DFT results

magnesium orthovanadate (Cmce, orthorhombic), sodium-on-vanadium substitution, 1 in 4 by HISS -> calculated gap between filled and empty levels 3.270 eV, net spin moment of the cell 4 μB, largest spin moment on one atom 0.844 μB
rhodium triarsenide (Im-3, cubic), cobalt-on-rhodium substitution, 1 in 8 by rVV10 -> calculated gap between filled and empty levels 0.000 eV
Rb2PdF2Cl2 (Pmm2, orthorhombic), potassium-on-rubidium substitution (site 2 of 2), 1 in 8 by HSE06 -> calculated gap between filled and empty levels 3.470 eV
PtPdS4 (P21/c), neutral S vacancy (next to 2 Pt and 1 S), 24-atom cell by rVV10 -> calculated gap between filled and empty levels 0.000 eV
ordered Sn0.0625Ge0.0625Si0.875 (P1, triclinic) by PBEsol -> calculated gap between filled and empty levels 0.000 eV
stannite copper cadmium germanium selenide, antimony-on-selenium substitution, 1 in 16 by optB88-vdW -> calculated gap between filled and empty levels 0.000 eV
HgZnSn2Sb4 (I-4, tetragonal), iron-on-tin substitution (site 2 of 2), 1 in 8 by HSE06 (remark: doubtful: the moment doesn't fit the electron count, so bands are partly filled on this k-mesh) -> calculated gap between filled and empty levels 0.000 eV, net spin moment of the cell 3.743 μB, largest spin moment on one atom 3.511 μB
Pb5SnS5Se (Pm, monoclinic), neutral sulfur vacancy defect (site 3 of 5), 24-atom cell by GW (G₀W₀@r2SCAN) -> calculated gap between filled and empty levels 0.221 eV
Sn5Ge3Si4 (P3m1), Sb substituting for Ge (site 1 of 3), 1 in 9 by r²SCAN -> calculated gap between filled and empty levels 0.000 eV
Ge8S3Te5 (Pm), neutral Ge-on-Te antisite (site 1 of 5), 32-atom cell by LDA -> calculated gap between filled and empty levels 0.000 eV
H4CoO2Br2 (C2/m, monoclinic) by SOGGA11-X -> calculated gap between filled and empty levels 6.545 eV, largest spin moment on one atom 2.716 μB
lithium cobalt(II) phosphate (C2/c, monoclinic), neutral phosphorus-on-cobalt antisite defect, 42-atom cell by PBEsol0 -> calculated gap between filled and empty levels 1.190 eV, net spin moment of the cell 14 μB, largest spin moment on one atom 2.696 μB
Hg2ZnS2Se (Cm, monoclinic), antimony-on-sulfur substitution (site 4 of 4), 1 in 12 by MS1 -> calculated gap between filled and empty levels 0.000 eV
ScCuZrSe4 (Imma, orthorhombic), cadmium-on-scandium substitution, 1 in 4 by r2SCAN+D3(BJ)-ATM -> calculated gap between filled and empty levels 0.000 eV
pyrochlore lutetium stannate, titanium-on-lutetium substitution, 1 in 8 by HSE03 -> calculated gap between filled and empty levels 2.183 eV, net spin moment of the cell 1 μB, largest spin moment on one atom 0.783 μB
Rb2PuO2Cl4 (C2/m, monoclinic) by mTASK -> calculated gap between filled and empty levels 0.462 eV
alpha-quartz GeO2 (P3121), Na substituting for Ge, 1 in 9 by PBEsol -> calculated gap between filled and empty levels 0.870 eV
Zn4AuP7 (P1, triclinic), middle pair by BEEF-vdW -> calculated gap between filled and empty levels 0.042 eV
Mg3Cd3Se4Te2 (P3m1, trigonal), bismuth-on-tellurium substitution (next to 4 Cd), 1 in 8 by r²SCAN (remark: doubtful: the moment doesn't fit the electron count, so bands are partly filled on this k-mesh) -> calculated gap between filled and empty levels 0.000 eV
KFeFCl2 (P4/mmm, tetragonal) by HSE12 -> calculated gap between filled and empty levels 5.076 eV, largest spin moment on one atom 3.682 μB
chalcopyrite CuGaTe2 (I-42d), Sn substituting for Ga, under +2% of biaxial strain in the (001) plane, 25% Sn by LAK -> calculated gap between filled and empty levels 0.000 eV
ordered Sn0.0625Si0.4375Ge0.5 (P-42m, tetragonal), neutral silicon vacancy defect (site 2 of 4), 32-atom cell by PBEsol -> calculated gap between filled and empty levels 0.000 eV
W3MoS5Te3 (Pm, monoclinic), neutral interstitial sulfur, 24-atom cell by MGGAC -> calculated gap between filled and empty levels 0.096 eV
PoSbBr (P3m1, trigonal), tantalum-on-polonium substitution, 1 in 9 by AM05+SOC (remark: doubtful: the moment doesn't fit the electron count, so bands are partly filled on this k-mesh) -> calculated gap between filled and empty levels 0.000 eV